TaZrC₂ in R-3m, neutral missing C atom (V(C)), 28-site supercell, all Δμ = 0 relative to the elemental phases; PBEsol; energy of formation 0.75 eV
Mg3Au in P63/mmc, (0001) surface, 12.8 Å film; PET-MAD-S 1.6 (machine-learned potential); E_surf 0.95 J/m2
Pt₅S₅Se₃Te₂ in Cm; LDA (remark: doubtful: it includes the strain energy of another functional's geometry); formation energy from the elements -0.41 eV per atom
hexagonal-diamond Ge, (11-20) surface, hydrogen-terminated film, 8.0 Å thick; LDA; calculated electronic band gap 1.33 eV